DFT results

- In2Al3P3Sb2 in R3m: PBEsol bulk modulus K 60 GPa